[RPBE//rev-vdW-DF2] scandium trialuminide in Pm-3m, no. 221, (2 1 1) face, outer planes as cut: Al2/AlSc/Al2/AlSc at depths of 0.0/0.8/1.7/2.5 Å (remark: not checked against measurements): work function φ = 4.06 eV
[LAK ΔSCF on r2SCAN geometries] InGaZnO4 (amorphous), O atom (of a hydroxyl; neighbours Ga at 1.86 Å (which has 4 O), Zn at 2.04 Å (4 O), Zn at 2.48 Å (5 O); H at 0.985 Å; 0.99 Å from the defect) at interstitial H (charge +1; as a hydroxyl; nearest metals Zn at 2.3 Å, Ga at 2.5 Å, Zn at 2.6 Å, Ga at 2.7 Å and Zn at 3.4 Å) (remark: a learned potential made the glass; without the cell's charged background, about 0.2 eV higher per unit of positive charge): O 1s BE shift vs. mean O BE of the defect-free film = 1.64 eV